DFT results

Task: estimate the rVV10 result for Y substituting for Te (3-fold site) in beta-As2Te3 (R-3m) (1 in 21).
Answer: theoretical maximum bandgap in the neighbourhood of the Fermi energy 0.258 eV and theoretical highest occupied to lowest unoccupied eigenvalue gap 0.000 eV
In the lab, undoped As2Te3 (C2/m) shows a band gap of 1.0 eV (298 K).